GGA-PBEsol run on hydroxylated MgO(111), with 13.1 bridging OH per nm², band of the bend of OH bonded to three Mg (mixed with the bend of OH bonded to Hf and three Mg; the 3rd highest in wavenumber of 4 such; 3 modes per cell) at the reacting site after the step O-H* + Hf(NMe2)4 → O-Hf(NMe2)3* + HNMe2, cell area 0.9 nm² (remark: such values missed their lab check in r2SCAN+rVV10; the product may have lower forms) finished: mean harmonic wavenumber weighted by IR intensity = 776 cm^-1
rev-vdW-DF2 run on elementary step SiHCl3* → SiCl3* + H* on Mo3Si(110) (Si termination) with N(CH3)2 pre-adsorbed at 3.7 per nm², surface cell area 1.35 nm² (remark: this method missed its lab check on clean surfaces' barriers; the layer rearranges into a higher form than its reference, and a lower one may exist; the search may have missed a lower arrangement of the layer; it binds differently on the clean surface; the clean surface's value is doubtful) finished: transition-state destabilization relative to the clean surface, both energies referenced to the gas (positive = less stable) = 0.76 eV
harmonic transition-state theory on rev-vdW-DF2 run on reaction ZrCp2Cl2* + Al(C2H5)2* → ZrCp2Cl* + Al(C2H5)2Cl* on Al-terminated D023-ZrAl3(110) (remark: this method missed its lab check on barriers; only an estimate, as no saddle converged; a reactant or product has no intact minimum) finished: log10 of the reverse reaction rate per site in s⁻¹ at unit coverages and 300 °C = 2.6
transition-state theory on r²SCAN+rVV10 run on fluorinated (111) surface of cubic bixbyite In2O3, 3.4 F atoms/nm², ligand transfer F* + SiHCl(CH3)2 → Cl* + SiHF(CH3)2, which hands Cl to a top In atom (originally bonded to 3 O and 3 F), 1.78 nm² surface cell (remark: this method missed its lab check on barriers; the reagent may bind far more strongly at the surface's O) finished: log10 of the rate constant (s⁻¹) from the adsorbed state at 150 °C = 2.4, log10 of the rate constant (s⁻¹) from the adsorbed state at 250 °C = 4.3, log10 of the rate constant (s⁻¹) from the adsorbed state at 350 °C = 5.5